Calculated properties

compound & space group & case & theory & remark & result \\
\hline
tetragonal RhPt2Zn4 & I4/mmm & - & sX-LDA & - & calculated energy gap 0.00 eV \\
cubic Ti3AlCo4 & Im-3m & - & AM05 & doubtful: it includes the strain energy of another functional's geometry & E_form -0.44 eV/atom \\
hexagonal Zr2HfN & P63/mmc & in the unit cell of Zr2TiN & HSE06 & - & average DOS within approximately ±0.2 eV of the Fermi level 0.573 states/eV per atom \\
trigonal Ta3Mo3Al2C4 & P3m1 & - & HSE06 & doubtful: it includes the strain energy of another functional's geometry & E_form -0.27 eV/atom \\
tetragonal Ba2IBr3 & P-4m2 & - & AM05 & doubtful: it includes the strain energy of another functional's geometry & E_form -2.18 eV/atom \\
tetragonal LaAgAlSi2 & I4mm & - & PET-OMat-S (machine-learned potential) & - & elastic stiffness c44 38.12 GPa; isotropic Poisson ratio (VRH) 0.353; longitudinal sound speed in the polycrystalline material 4.638 km s⁻¹; shear sound speed (polycrystalline) 2.210 km s⁻¹; Debye temperature (elastic) 271.3 K \\
rhombohedral Li2KInCl6 & R-3 & - & rSCAN & - & calculated energy gap 4.60 eV \\
GaAlNP & Pmc21 & - & r²SCAN & without LO-TO splitting & highest-frequency Γ mode without LO–TO splitting 707 1/cm \\
trigonal HfTa3C2N2 & P3m1 & - & LDA & doubtful: it includes the strain energy of another functional's geometry & E_form -0.87 eV/atom \\
La4SiSeS2 & P2/m & - & r²SCAN & - & λe-ph 0.276; electron MFP at 300 K 8.673 nm \\
orthorhombic Sc5Ga3N8 & Pmmm & - & OFR2 & - & E_form -1.38 eV/atom \\
hexagonal Ti6HfAl & P-6m2 & +1% isotropic strain within the (0001) plane & WC & - & calculated energy gap 0.00 eV \\